compound, space group, theory, single-crystal elastic constant C15 [GPa]
ilmenite NaBiO3, R-3, DFT (r2SCAN), 3.0